{"compound": "RbICl", "space_group": "I4/mmm, No. 139", "system": "gap: HSE06, wavelength: 589, thickness: 500", "method": "r2SCAN+rVV10 with independent particles and HSE06's gap, at 589 nm", "refractive index at 589 nm, if that lies below the direct gap": 2.07, "birefringence at 589 nm, if that lies below the direct gap": 1.062}
{"compound": "RbSbS2", "space_group": "C2/c", "system": "gap: HSE06, wavelength: 589, thickness: 500", "method": "r2SCAN with independent particles and HSE06's gap, at 589 nm", "refractive index at 589 nm, if that lies below the direct gap": 2.45, "birefringence at 589 nm, if that lies below the direct gap": 0.766}